## La2O5SrZn (space group I4/mcm, No. 140)
PBEsol results
mean electronic relative permittivity: 4.781
long-wavelength refractive index (mean over directions): 2.187
birefringence (extraordinary less ordinary index): -0.053

## IrSeSi (space group P2_1/c, No. 14)
PBEsol results
remark: doubtful
mean electronic relative permittivity: 16.72
mean lattice thermal conductivity at 300 K: 28.31 W/(m K)
mean lattice thermal conductivity at 300 K with a single isotope of each element: 29.02 W/(m K)
long-wavelength refractive index (mean over directions): 4.089

## chalcopyrite AGS
r²SCAN+D3(BJ)-ATM results
mean electronic relative permittivity: 6.251
long-wavelength refractive index (mean over directions): 2.500
measured: electronic permittivity 5.7 (chalcopyrite), refractive index 2.32 (chalcopyrite)

## Al2CaO6Zr (space group R3, No. 146)
SG4 results
mean electronic relative permittivity: 4.181
long-wavelength refractive index (mean over directions): 2.045
birefringence (extraordinary less ordinary index): -0.068

## MgCdS2 (space group P-4m2)
r²SCAN+D4 results
mean electronic relative permittivity: 4.519
long-wavelength refractive index (mean over directions): 2.126
birefringence (extraordinary less ordinary index): -0.009

## AsBaCa2P (space group P4mm, No. 99)
r2SCAN results
mean electronic relative permittivity: 5.726
long-wavelength refractive index (mean over directions): 2.393
birefringence (extraordinary less ordinary index): -0.018

## Ca2Zn2AsS2Cl (space group Imm2)
PBEsol results
remark: doubtful
mean electronic relative permittivity: 8.518
long-wavelength refractive index (mean over directions): 2.918

## P4Si3 (space group P31c, No. 159)
PBEsol results
remark: doubtful
mean electronic relative permittivity: 15.12
long-wavelength refractive index (mean over directions): 3.888

## RbRhSe2 (space group R-3m, No. 166)
PBEsol results
remark: doubtful
mean electronic relative permittivity: 12.82
mean lattice thermal conductivity at 300 K: 4.632 W/(m K)
lattice thermal conductivity across the c axis at 300 K: 5.810 W/(m K)
lattice thermal conductivity along the c axis at 300 K: 2.277 W/(m K)
mean lattice thermal conductivity at 300 K with a single isotope of each element: 4.690 W/(m K)
long-wavelength refractive index (mean over directions): 3.580

## Al7As3P4 (space group R3, No. 146)
PBEsol results
mean electronic relative permittivity: 8.824
long-wavelength refractive index (mean over directions): 2.970

## chalcopyrite magnesium silicon arsenide
PBEsol+D3(BJ)-ATM results
remark: doubtful
mean electronic relative permittivity: 10.15
long-wavelength refractive index (mean over directions): 3.185

## AsO4Ta (space group Pnc2, No. 30)
r2SCAN results
mean electronic relative permittivity: 5.328
long-wavelength refractive index (mean over directions): 2.308